DFT results

When Cs2GeCl5I (I4mm, no. 107) (+1.5% equibiaxial strain in (110), other strain components zero) is calculated with r2SCAN meta-GGA, the lowest optical phonon at the zone centre (negative if imaginary) is 33.08 cm⁻¹, the mean electronic relative permittivity is 2.953 and the long-wavelength refractive index (mean over directions) is 1.718.
When MgAu2ZnSn (P3m1, no. 156) (in the MgAu2ZnAl lattice) is calculated with PET-MAD-S 1.6 (machine-learned potential), the lowest optical phonon at the zone centre (negative if imaginary) is 51.42 cm⁻¹.
We ran HSE06 hybrid DFT on SnGe6Si (P3m1) and found that its lowest optical phonon at the zone centre (negative if imaginary) is 46.35 cm⁻¹.
We ran HSE06 hybrid DFT on BaLiBSe3 (C2/m, no. 12) (external pressure of 6 GPa) and found that its lowest optical phonon at the zone centre (negative if imaginary) is 14.77 cm⁻¹.
We ran MACE-MPA-0 (machine-learned potential) on CaNiGa6 (P4/mmm) and found that its lowest optical phonon at the zone centre (negative if imaginary) is 49.08 cm⁻¹.
We ran PET-OMat-S (machine-learned potential) on RuCoAl (Cmcm) (-1.6% biaxial strain in the (001) plane) and found that its lowest optical phonon at the zone centre (negative if imaginary) is 22.09 cm⁻¹.
When orthorhombic CuGeO3 is calculated with r2SCAN+rVV10 (remark: not the ground state), the lowest optical phonon at the zone centre (negative if imaginary) is 58.20 cm⁻¹.
When ordered Sc0.5Ga0.5N (R-3m, no. 166) is calculated with r2SCAN meta-GGA (remark: doubtful: the pseudopotential, basis or grid may have caused an error), the lowest optical phonon at the zone centre (negative if imaginary) is 130.4 cm⁻¹.
We ran AM05 on Nowotny–Juza LiZnN and found that its lowest optical phonon at the zone centre (negative if imaginary) is 389.3 cm⁻¹.
When TiNb2Al2 (P4/mbm, no. 127) is calculated with DFT (PBEsol), the lowest optical phonon at the zone centre (negative if imaginary) is 120.6 cm⁻¹.
We ran HSE06 hybrid DFT on Ca6S5Te (C2/m) and found that its lowest optical phonon at the zone centre (negative if imaginary) is 100.2 cm⁻¹.
We ran DFT (PBEsol) on ordered Rb0.5Na0.5BeP (P4mm, no. 99) and found that its lowest optical phonon at the zone centre (negative if imaginary) is 95.22 cm⁻¹.
When TiNi2 (Fd-3m, no. 227) (uniaxial strain ε = -0.8% along [001]) is calculated with r2SCAN meta-GGA, the lowest optical phonon at the zone centre (negative if imaginary) is -32.20 cm⁻¹.
When Ag2GeS3 (Cc) (-0.5% biaxial strain in the (010) plane) is calculated with DFT (PBEsol), the lowest optical phonon at the zone centre (negative if imaginary) is 22.55 cm⁻¹.
When ordered Ti0.2Zr0.8 (I4/m, no. 87) is calculated with PET-OMat-S (machine-learned potential), the lowest optical phonon at the zone centre (negative if imaginary) is 88.18 cm⁻¹.
We ran DFT-LDA on MgNiSi (P4/nmm, no. 129) and found that its lowest optical phonon at the zone centre (negative if imaginary) is 165.7 cm⁻¹.
When Ca2La2CuAgP4 (Cm, no. 8) is calculated with r2SCAN meta-GGA, the lowest optical phonon at the zone centre (negative if imaginary) is 70.45 cm⁻¹.
When Mo4S5Se3 (Pm) is calculated with r2SCAN+rVV10, the lowest optical phonon at the zone centre (negative if imaginary) is 27.19 cm⁻¹.
When VMoS4 (Amm2, no. 38) (in the WMoS4 lattice) is calculated with rVV10, the lowest optical phonon at the zone centre (negative if imaginary) is 159.1 cm⁻¹.
When Ni3Al2Sn (P-3m1, no. 164) is calculated with r2SCAN meta-GGA, the lowest optical phonon at the zone centre (negative if imaginary) is 105.1 cm⁻¹.
When Na3H2At (I4/mmm, no. 139) (+2% equibiaxial strain in (001), other strain components zero) is calculated with r2SCAN meta-GGA, the lowest optical phonon at the zone centre (negative if imaginary) is 55.53 cm⁻¹, the mean electronic relative permittivity is 3.374, the long-wavelength refractive index (mean over directions) is 1.837 and the birefringence (extraordinary less ordinary index) is 0.007.
We ran SevenNet-l3i5 (machine-learned potential) on FeNi3 (I4/mmm, no. 139) and found that its lowest optical phonon at the zone centre (negative if imaginary) is 175.7 cm⁻¹.
When Ga2B6N5P3 (P3m1, no. 156) is calculated with DFT (PBEsol), the lowest optical phonon at the zone centre (negative if imaginary) is 81.63 cm⁻¹.
When BaSnZnSb2 (Cmc21, no. 36) is calculated with r2SCAN meta-GGA, the lowest optical phonon at the zone centre (negative if imaginary) is 44.79 cm⁻¹.